PdPtGeSi in #6, keeping the NiPtGeSi lattice | BLYP | density of states at the Fermi level 0.230 states/eV per atom
Pt₂Rh in #164 | PW91 | density of states within about 0.2 eV of the Fermi level 1.921 states/eV per atom | mean Fermi velocity 3.473 10⁵ m/s
BaSrRuTiO₆ in #131 | GGA-PBE | spin polarisation near the Fermi level -3.01 % | energy relative to the F-43m order 6.493 meV/atom
WSO₆ in #90 | PET-MAD-S 1.6 (machine-learned potential) | volume 13.5 Å³/atom